DFT results

SevenNet-l3i5 (machine-learned potential) predicts that Y2TiAlO6 (P4/mmm) (remark: without LO-TO splitting) has a highest phonon wavenumber at q = 0 (without LO–TO splitting) of 733 cm^-1.
PBEsol predicts that TiPtSi (Pnma) has a cell volume per atom of 14.5 Å^3/atom.
PBEsol gives TaNbN (P4/nmm) (-2% biaxial strain in the (110) plane) a unit-cell edge length a of 3.113 Å, a length of lattice vector c of 7.753 Å, a ρ$_{calc}$ of 12.73 g/cc, a mean NN distance of 2.170 Å, a minimum distance from Nb to its nearest neighbors of 2.171 Å and a largest Nb–ligand distance in the first coordination shell of 2.171 Å.
PBE gives Ba$_3$ZrSn$_2$O$_9$ (Cmmm) (-1.5% biaxial strain parallel to (001)) a unit-cell edge length a of 5.845 Å, a b of 17.53 Å, a length of lattice vector c of 4.259 Å, a ρ$_{calc}$ of 6.731 g/cc, a mean NN distance of 2.243 Å and a minimum distance from Ba to its nearest neighbors of 2.896 Å.
r2SCAN+SOC gives Ba2CaTeO6 (Fm-3m) (at 6 GPa) an electron effective mass of 0.50 mₑ.
PBEsol predicts that InAgO (P4/mmm) (remark: without LO-TO splitting) has a highest phonon wavenumber at q = 0 (without LO–TO splitting) of 357 cm^-1.
r2SCAN gives Zr$_3$CN$_2$ (C2/m) (C2/m ordering, 50% unlike pairs) a N(E) within ~0.4 eV of E$_F$ of 0.280 states/eV per atom and an energy per atom referenced to the C2/m-ordered phase with 44% unlike pairs of 1.439 meV per atom.
PET-OMat-S (machine-learned potential) gives TiWGe (P-62m) a modulus of rigidity (Hill average) of 71.24 GPa, an E$_{Hill}$ of 189.4 GPa, a single-crystal elastic constant C11 of 293.9 GPa, a single-crystal elastic constant C12 of 159.1 GPa, a single-crystal elastic constant C13 of 141.2 GPa and a single-crystal elastic constant C33 of 220.0 GPa.
LAK predicts that PbZnSeTe (R3m) has an electron effective mass of 0.46 mₑ.
HSE06@PBE gives cooperite (platinum monosulfide) a calculated bandgap of 1.58 eV. Experiment gives it an optical gap of 0.8 eV (300 K, direct).
PBE predicts that YAlO3 (R32) has a single-crystal elastic constant C33 of 225.1 GPa, a single-crystal elastic constant C44 of 68.74 GPa, a Voigt-Reuss-Hill Poisson ratio ν$_{VRH}$ of 0.312, a v$_L$ (polycrystal) of 7.586 km/s, a polycrystalline shear wave velocity of 3.963 km/s and a Debye characteristic temperature from elastic data of 582.4 K. In experiments on YAlO3 (perovskite structure, Pnma), the longitudinal speed of sound is 8.12 km/s (polycrystal) and the transverse speed of sound is 4.57 km/s (polycrystal).
PBE gives MnNiP (Pnma) a cell volume per atom of 11.4 Å^3/atom.
PBE+U gives KLi2MnO3 (Cmcm) a largest single-site spin moment (m$_{max}$) of 3.750 Bohr magnetons.
PBEsol gives ZrS$_2$ (zirconium(IV) sulfide) (Fm-3m) a unit-cell edge length a of 6.189 Å, a ρ$_{calc}$ of 4.353 g/cc, a mean NN distance of 2.680 Å and a smallest separation between any zirconium atom and another atom of 2.680 Å. In the lab, ZrS2 (hexagonal, P-3m1) shows a density of 3.87 g/cm³.
r2SCAN gives Nb$_3$CN$_2$ (C2/m) (uniaxial strain ε = +3.6% along [001]) a unit-cell edge length a of 16.21 Å, a b of 3.104 Å, a length of lattice vector c of 5.643 Å, a ρ$_{calc}$ of 7.952 g/cc, a mean NN distance of 2.194 Å and a minimum distance from C to its nearest neighbors of 2.181 Å.
optB88-vdW gives PdPtS$_2$ (R3m) a cell volume per atom of 18.1 Å^3/atom.